Simulation summary

Q: What does DFT (r2SCAN) give for a chlorine-for-oxygen substitution (Cl(O)) in cuprite (Cu2O) (in the q = +1 charge state) (remark: such values missed their lab check, which had only other elements)?
A: The initial-state Cu 2p core-level shift (CLS) in binding energy vs. pristine bulk, mean over 4 atoms 2.1 Å from the defect centre is 0.89 eV and the initial-state Cu 2p core-level shift (CLS) in binding energy vs. pristine bulk, mean over 12 atoms 3.5 Å from the defect centre is 0.59 eV.